Calculated properties

DFT (LDA) run on VIrCoAl [#216] finished: net moment = 0.49 μB/atom
HSE06+D3 run on GaAlSeS [#156] finished: lattice constant a = 3.668 Å, lattice constant c = 8.115 Å, density = 3.648 g/cm³, mean distance to the nearest neighbour = 2.384 Å, mean spacing of the layers = 8.115 Å
HSE06+D3(BJ) run on HfTaSe [#129] finished: density of states within about 0.4 eV of the Fermi level = 0.387 states/eV per atom
OFR2 run on La₂FeCoCGe₂ [#8] (remark: doubtful: it includes the strain energy of another functional's geometry) finished: energy of formation = -0.63 eV/atom
DFT (r2SCAN) run on Ba₂PdGe, thin film exposing the (11-20) face, thickness ≈ 9 Å, indices referred to the ordered cell, Ni substituted for the outermost Pd finished: work function = 2.47 eV
hybrid DFT (HSE06) run on Mg4Pt2GaGe, (11-20) film, about 11 Å thick (on the ordered crystal's own axes), with Cd for the outermost Mg finished: computed band gap = 0.00 eV
DFT-PBEsol run on ScZnVO4 [Imma], N substituting for O (next to 2 Sc, 1 V and 1 Zn), 1 in 16 finished: density of states within about 0.4 eV of the Fermi level = 0.329 states/eV per atom, spin polarisation near the Fermi level = 77.59 %, net spin moment of the cell = 6.871 μB, largest spin moment on one atom = 1.524 μB
DFT (r2SCAN) run on Ca2NiO4 [Fd-3m] finished: net moment = 0.57 μB/atom
DFT (r2SCAN) run on (001)-oriented ScHf₄N₄ surface [#87], film 4.5 angstroms in thickness finished: density of states within about 0.2 eV of the Fermi level = 0.392 states/eV per atom
DFT (r2SCAN) run on LaPd₆Te₂ [#8], Pd_{Te}⁰ defect (5-fold site), 36 atoms/cell finished: density of states within about 0.4 eV of the Fermi level = 0.502 states/eV per atom
SG4 run on Pd₄Ga₃Sn [#146] finished: density of states within about 0.4 eV of the Fermi level = 0.216 states/eV per atom
DFT (r2SCAN) run on La4In2O [I4/mmm] finished: bulk modulus = 56 GPa